r²SCAN+U+rVV10 gives tin vanadium chloride (SnVCl$_{6}$) (P$\bar{3}$1c) a DOS effective mass m$_{d}$* of the conduction band of 1.0 mₑ, an effective DOS N$_{c}$ (T = 300 K) of 2.6e+19 cm^-3, a splitting between the lowest CB and the next like-spin CB of 0.13 eV, an effective mass of holes of 15 mₑ, a DOS effective mass m*$_{DOS}$ (holes) of 12 mₑ and a valence band effective density of states N$_{v}$ at 300 K of 1e+21 cm^-3.
r²SCAN shifted to the HSE06 gap gives Li2SrHfF8 (I-4) a long-wavelength limit of the optical refractive index n$_{∞}$ of 1.48, an optical dielectric constant of 2.19, an optical constant n at 589 nm of 1.49, a Δn (long-wavelength limit) of 0.008, a birefringence at 589 nm of 0.009 and a V$_{d}$ of 100.
HSE06 gives strontium calcium magnesium fluoride (SrCaMg$_{2}$F$_{8}$) (I$\bar{4}$) a theoretical energy band gap of 9.2 eV.
r²SCAN+rVV10 predicts that C$_{12}$H$_{18}$Cl$_{4}$N$_{4}$Zn (P$\bar{1}$) has a m$_{e}$* of 9.60 mₑ.
r²SCAN+rVV10 gives Th2OsI2 (R-3m) a 450 nm reflectance of 38 %, a 550 nm reflectance of 36 %, a 633 nm reflectance of 33 % and a 650 nm reflectance of 31 %.
r2SCAN gives the 119Sn Mössbauer spectrum of calcium tin fluoride (CaSnF$_{6}$) (Fm$\bar{3}$m) a Sn Mössbauer isomer shift with respect to CaSnO$_{3}$ or SnO$_{2}$ of -0.40 mm/s and a ΔE$_{Q}$(Sn) of 0.00 mm/s.
r²SCAN+rVV10 predicts that Y6Sb5Se (C2/m) has a volume-specific absorption cross-section σ$_{abs}$/V of a small sphere in H₂O (400–700 nm) of 12 μm²/μm³ and a volume-specific absorption cross-section σ$_{abs}$/V of a small sphere in H₂O (700–1350 nm) of 3.9 μm²/μm³.
r2SCAN predicts that YSc5In6 (Immm) has an atomic volume of 23 A^3/atom.